Simulation summary

- Cs2CdGe3S8 in P2_12_12_1: DFT-HSE06 formation enthalpy -0.80 eV/atom
- Na2In2GeSe6 in Cc: B3LYP formation enthalpy -0.85 eV/atom
- alpha-Zr: HSE06+D3 bulk modulus 106 GPa [experimental value: bulk modulus = 89 GPa]
- sodium beta-alumina (NaAl11O17): LAK lattice parameter a 5.609 Å, length of lattice vector c 22.636 Å [experimental value: a = 5.58, c = 22.45 Å (β-alumina)]